DFT results

1. amorphous phase of In-Ga-Zn-O with 1:4:1 cation stoichiometry, O atom (bonded to 2 Ga and 1 Zn; 3.05 Å from the defect) at interstitial H (charge +1; as a hydroxyl; nearest metals Zn at 2.5 Å, Ga at 2.5 Å, Ga at 2.6 Å, Zn at 2.6 Å and Ga at 2.7 Å): r2SCAN meta-GGA (remark: not checked against measurements; a learned potential made the glass; without the cell's charged background, about 0.2 eV higher per unit of positive charge; with the core hole its sign may differ) initial-state O 1s binding energy relative to the average for oxygen in the defect-free film -0.34 eV, O 1s binding energy shift in the initial-state approximation, relative to the same atom without the defect 0.04 eV
2. clean monoclinic ZrO2(-111) surface, recoil ejection of O from the surface, kick 25° from the outward normal at a random open azimuth to the O atom, which has 2 O-Zr bonds to the surface and is outermost, 1.33 nm² cell at 0 K, one trajectory after a recoil of 13.18 eV: r2SCAN molecular dynamics upward displacement of the O atom at 58.09 fs 3.51 Å
3. a shorted capacitor of polar (Pca21) Hf0.5Zr0.5O2 (001) between ZrN(110) electrodes, 8 cation planes thick, ordered alloy, rock-salt ZrN strained to fit the film, abrupt single-domain model, polarization counted from cubic fluorite: LDA on r2SCAN+rVV10 geometries (remark: not checked against measurements; the electrode is strained by up to 6.4%; an electrode reconstructed) out-of-plane electric field in the film (negative when opposite to the polarization) -1.2 MV/cm
4. ferroelectric Pca21-phase Hf0.5Zr0.5O2 with uncompensated V_O (1.56% of O sites), (111) film at 0% biaxial strain, one quasi-random Hf16Zr16O63 cell, uniform polarization reversal with the polar and spacer layers swapping roles: HSE06 on r2SCAN+rVV10 geometries calculated E_gap (at the transition state) 2.31 eV
5. a Ge vacancy near the interface of GeO2 on Ge(001), 0.1 Å into the amorphous GeO2 from interface 2, at a site bonded to 1 Ge + 3 O: HSE06 hybrid DFT (remark: one site in one model; the defect moves or rebonds away from this site; this method missed its lab check) isotropic hyperfine coupling constant A_iso of the 73Ge nucleus with the most spin density, charge state -1 -150.8 MHz
6. O vacancy near the SiO2/Si(001) interface (model 3), 5.7 Å into the amorphous SiO2 from interface 1, total charge 0, reaction: Si-Si + a free H atom → Si• + H-Si, or a bridge of H: RPBE (remark: one path at one site in one model; not checked against measurements) activation energy of the reverse reaction 1.26 eV
7. tetragonal rutile SnO2, As dopant on an O site, charge +3, As relaxed off the site, like an interstitial beside a vacancy, no free-carrier scattering, 1e20 defects/cm³, averaged over directions: PBEsol (partly with r2SCAN force constants) + T-matrix and Boltzmann transport (remark: the same calculation in r2SCAN missed its lab check on dopants that give free carriers; the defect's scattering is probably a little low) LTC at room temperature with the defect modelled solely by changes in interatomic force constants 18.2 W/(m·K)
8. hafnon (HfSiO4), La–P defect pair (La_Hf–P_Si), charge +1, spin 1/2, about C2v symmetry, nucleus: La with 8 O at 2.29 to 2.49 Å, part of the defect, 2.43 Å from the atom with the most spin: DD-PBE0 on HSE06 geometries (remark: the isotropic part lacks core polarization) A_iso(¹³⁹La) -81.9 MHz, axial component T of the ¹³⁹La A-tensor (A∥ = a_iso + 2T) 107 MHz
9. second intermediate in the aqueous cleavage of the Si-N bond of Si(NH2)2-NH in the ring Si(NH2)2NH(SiH2NH)3 (a cluster model of silicon nitride) by water (helped by H3PO4), 3 further explicit waters, etchant at 1 mol/L, associative path; at this point: adduct: ωB97M-V/SMD//B3LYP-D4 WBI of the Si–N bond to the leaving group 0.73, IAO atomic charge at the Si centre 1.74 e, leaving N atom charge (IAO) -1.17 e, Wiberg bond index of the newly formed Si–O bond 0.66
10. transfer of one hydrogen atom from CH3CH2OH* to the surface, leaving CH3CH2O*, on Mo(110) initially covered with 2.3 Cp rings/nm², 1.75 nm² cell: optB88-vdW//rev-vdW-DF2 (remark: not checked against measurements) ΔE_rxn (species adsorbed separately) -1.58 eV
11. loss of one H atom from adsorbed SiH4 to the Rh(111) surface, leaving SiH3* and H*, at a fluorine precoverage of 11.9 atoms per nm², 1.01 nm² cell: RPBE//rev-vdW-DF2 (remark: it may split as it lands) forward barrier Ea,fwd, referenced to the adsorbed reactant 1.17 eV
12. Zn2SnO4 (P4122) with Zr at 1.5×10²¹ cm⁻³ on 6.25% of Zn sites, periodic array of neutral dopants, site beside 6 O, at the undoped r2SCAN lattice, site symmetry 2, no spin-orbit coupling: LAK on r2SCAN geometries (remark: not checked against measurements; another form is close in energy, and other methods may prefer it) Fermi level position above the CBM (pristine host, same electron density, compensating jellium) 1.916 eV
13. sp²-bonded amorphous BN, reaction B-N + HBr → B-Br + H-N of one molecule with one B-N bond, at one 1.48 Å bond picked as typical, with the attacked B bonded to 3 N, and the leaving N to 3 B at angles of 105° and 108° to the bond: transition-state theory on r2SCAN+rVV10 (remark: not checked against measurements; the glass is a bond-switching model; the highest of 3 saddles; rough, as the saddle's unstable mode wasn't resolved; no tunnelling or back reaction) log10(A/s⁻¹) at 900 °C (ZPE term included in A) 11.9
14. cubic NbC (Fm-3m, no. 225), Ir dopant on a C site, rich limits set by the pure elements or spontaneous vacancies, ignoring other compounds: r2SCAN meta-GGA (remark: not checked against measurements) dissolution energy of Ir from bulk Ir (Nb-rich) 4.15 eV, dissolution energy of Ir from bulk Ir (C-rich) 4.21 eV
15. bare Ni(111), ordered monolayer of the thiol C12H23F3S (R-SH → RS* + ½ H2, R = 12,12,12-trifluorododecyl), 4.81 molecules per nm², 1 per cell: BEEF-vdW on rev-vdW-DF2 geometries (remark: not checked against measurements) monolayer formation energy per molecule from the uncoated substrate and the vapor (negative values favorable) -1.95 eV, WF of the uncoated surface 5.28 eV
16. amorphous In-Zn oxide (In:Zn = 5:1), In atom (bonded to 6 O; to 5 O without the defect; 2.88 Å from the defect) at interstitial H (charge -1; as a hydroxyl; nearest metals Zn at 2.4 Å, In at 2.6 Å, In at 2.6 Å, In at 2.7 Å and In at 2.9 Å): r2SCAN meta-GGA (remark: not checked against measurements; a learned potential made the glass; metals trap two of the electrons, and in HSE06 such forms are almost never as stable as charge +1; includes a lasting rearrangement of the glass; without the cell's charged background, about 0.2 eV higher per unit of positive charge; with the core hole its sign may differ) initial-state In 1s binding energy relative to the average for indium in the defect-free film 0.03 eV, In 1s binding energy shift in the initial-state approximation, relative to the same atom without the defect -0.27 eV
17. glassy GeSe, reaction Ge-Ge + CH3OH → Ge-OCH3 + H-Ge of one molecule with one Ge-Ge bond, at one 2.6 Å bond picked as typical, with the attacked Ge bonded to 3 Se and 1 Ge, and the leaving Ge to 2 Se and 1 Ge at angles of 94° and 103° to the bond: r2SCAN on r2SCAN+rVV10 geometries (remark: not checked against measurements; a learned potential made the glass) relative energy ΔE of the reactant complex (free gas + empty glass = 0) 0.55 eV
18. dissociation of adsorbed MoCl5 into adsorbed MoCl4 and Cl on Mo-covered, Si-terminated tetragonal MoSi2(112) (19.4 Mo nm⁻²), 1.24 nm² cell: optB88-vdW//rev-vdW-DF2 (remark: this method puts whole depositions too far uphill; the surface itself rearranges; the layer rearranges into a lower form than its reference; an adsorbed state may be short-lived; it may split as it lands) ΔE_rxn (species adsorbed separately) -1.68 eV
19. short-circuited Ir(111)/Hf0.5Zr0.5O2(111)/Ir(111) capacitor with the film in the ferroelectric Pca2_1 phase, 6 cation planes thick, ordered alloy, fcc Ir strained to fit the film, abrupt single-domain model, polarization counted from cubic fluorite, with 1/2 O removed and 1/2 N added for each outermost cation at its top interface, polarized away from the top interface, at the interface that the polarization points away from: r2SCAN+rVV10 (remark: not checked against measurements) height of the film's outermost O atom relative to its last cation plane 0.66 Å
20. SiH3SiH2 adsorbed on the Si-terminated Mo3Si(110) surface pre-covered by 4.4 Cl nm⁻², 1.35 nm² cell: optB88-vdW//rev-vdW-DF2 (remark: the same calculation in rev-vdW-DF2 missed its lab check on clean surfaces; the layer rearranges into a higher form than its reference, and a lower one may exist; an adsorbate has partly split; an adsorbed state may be short-lived) E_form using SiH4 gas and H2 gas as references -1.81 eV, change in E_ads with respect to the pristine surface (positive = less strongly bound) -0.15 eV
21. acid dissociation [Sc(C2H5NO2)(OH)(H2O)4]²⁺ ⇌ [Sc(C2H4NO2)(OH)(H2O)4]⁺ + H⁺ in water, ligand, in any protonation state: glycinate: ωB97M-V/C-PCM//B3LYP-D4 with no outer waters and a literature proton hydration energy (remark: the same calculation in ωB97M-V/SMD missed its lab check) acid dissociation constant (pKa) at 25 °C 0.6
22. beta-Si3N4 (P63/m), Hf on Si's site next to interstitial O, charge -1, spin 1/2, about C1 symmetry, nucleus: Si with 4 N at 1.76 to 1.85 Å and 1 O at 1.79 Å, 1.79 Å from the atom with the most spin: PBEsol on HSE06 geometries (remark: this charge is never the stable one; the isotropic part lacks core polarization) isotropic hyperfine interaction with the ²⁹Si nucleus 20.6 MHz, ²⁹Si anisotropic hyperfine parameter b (with A∥ = a + 2b) -0.94 MHz
23. surface reaction C2H5_ads → CH3_ads + CH2_ads on NiAl(100), Al termination: harmonic transition-state theory on RPBE//rev-vdW-DF2 200 °C forward rate constant, log10(k/s⁻¹) -5.9, 300 °C forward rate constant, log10(k/s⁻¹) -2.6, 400 °C forward rate constant, log10(k/s⁻¹) -0.3, log10(k_rev/s⁻¹) at 300 °C, per site at unit coverages -8.4
24. (100)-oriented silicon with 8.5 × 10¹⁴ fluorine atoms/cm² added to its bare p(2×2) asymmetric-dimer surface, one impact of a neutral 25 eV Ar atom, incident along the normal, aimed at a point 0.1 Å from the highest Si atom, on a line that passes 0.78 Å from F 1.4 Å above the top and 0.10 Å from Si at the top, slab at 0 K, depths below the host's highest atom, negative above it: r2SCAN molecular dynamics (remark: one trajectory, not a mean) projectile depth at 93.5 fs -1.29 Å, projectile depth at 178.2 fs -1.50 Å, projectile depth at 262.2 fs -2.01 Å, projectile depth at 387.8 fs -3.14 Å, projectile depth at 471.2 fs -4.07 Å
25. wurtzite AlN (P63mc), B on Al's site next to O on N's site, charge 0, spin 1/2, about Cs symmetry, nucleus: O with 3 Al at 1.82 to 1.83 Å, part of the defect, 2.96 Å from the atom with the most spin: DD-PBE0 on HSE06 geometries a_iso(¹⁷O) -0.31 MHz, electron–nuclear dipolar coupling constant T for ¹⁷O (A∥ = A_iso + 2T) -0.24 MHz, ¹⁷O NQCC 3.29 MHz, spin-up minus spin-down electron count in the atom's Voronoi cell 0.002 electrons
26. adsorbate-free cubic-phase TaN(100) with structural distortion, surface Ta atom (bonded to 5 N, and to N of the adsorbate; 0.3 Å below the adsorbate-free surface's top heavy atom; Ta-N 2.08 to 2.45 Å, Ta-adsorbate N 1.93 Å) beside reacted W(NtBu)2(NMe2)2 (split into C10H24N3W (on N and Ta) and C2H6N (on Ta)), coverage 0.65 per nm²: PBEsol ΔSCF on r2SCAN+rVV10 geometries (remark: its lab check passed, but had no case like this; the thin slab distorts; the surface is metastable, as it has a lower form; the slab is probably too thin, so it may be 0.4 eV off; its calibration, in a metal, may not carry over; other products may be lower) EB(Ta 4f7/2) (EF = 0, calibrated to one experimental line) 24.32 eV
27. orthorhombic RhSi (Pnma, no. 62), diffusion of interstitial Ir, axes b < a < c: r2SCAN meta-GGA q_Bader(Ir) at the transition state -1.34 e, μ(Ir) at the transition state 0 Bohr magnetons, relaxation volume ΔV_rel at the transition state 20.5 Å^3, nearest iridium-silicon distance at the transition state 2.24 Å, nearest iridium-rhodium distance at the transition state 2.55 Å
28. SnO2 (P42/mnm) with V on 4.17% of the Sn sites (1.1×10²¹ cm⁻³), periodic array of neutral dopants, at the undoped r2SCAN lattice, no spin-orbit coupling: HSE06 on r2SCAN geometries (remark: not checked against measurements) electron–dopant scattering potential (rms matrix element × cell volume) for states 0.65 Å⁻¹ apart and 1.50 eV from the band edge 56 eV Å³
29. beta-Ga2O3, C–Zn defect pair (C_O–Zn_Ga), charge 0, spin 1/2, on the Ga site with 4 O at a mean 1.84 Å and the O site with 3 Ga at a mean 1.87 Å, about C1 symmetry, nucleus: O with 1 C at 1.46 Å and 2 Ga at 2.00 Å, 1.46 Å from the atom with the most spin: DD-PBE0 on HSE06 geometries a_iso(¹⁷O) -8.33 MHz, electron–nuclear dipolar coupling constant T for ¹⁷O (A∥ = A_iso + 2T) -11.0 MHz, ¹⁷O NQCC -7.05 MHz, spin-up minus spin-down electron count in the atom's Voronoi cell 0.061 electrons
30. HfO2/nitrided SiO2 on Si(001), Hf atom (bonded to 3 O at 1.90 to 2.29 Å and 2 N at 2.05 to 2.22 Å; 0.5 Å into the amorphous SiO2 from the SiO2/HfO2 interface nearest the channel's lower face) in a stack: HSE06 ΔSCF (remark: atoms' shifts narrowly missed their lab check; one small model of the interface; a final state kept from drawing electrons into an empty level; the frozen core made Hf's shifts 21% too large in test molecules; includes this model's interface dipole) Hf 4f binding energy shift relative to the average inside the amorphous HfO2 -0.56 eV
31. bare RuO2(110), ordered monolayer of the carboxylic acid C13H26O2 (R-COOH → RCOO* + H*, R = dodecyl, H* on a surface anion), 5.1 molecules per nm², 2 per cell: rev-vdW-DF2 (remark: this kind of calculation missed its lab check; r2SCAN+rVV10's magnetism here may be an artefact; such changes were mostly too negative; not every molecule is bonded to the surface; protons moved, so the layer isn't quite the equation's product; without spin, though the layer may be magnetic) work function shift ΔΦ on coating -1.32 eV
32. bare InP(110), Ru atom (bonded to 4 O) of intact adsorbed RuO4, coverage 0.68 per nm²: PBEsol ΔSCF on r2SCAN+rVV10 geometries (remark: not checked against measurements; partly dissociated, with a bond stretched by over 18%; at best metastable, as a reacted form is lower; less sure, as electrons probably drifted into a level that the hole pulls down; less sure for a transition metal in a compound) Ru 3d5/2 BE shift from Ru with 4 bonded O neighbors in RuO4 vapor -8.39 eV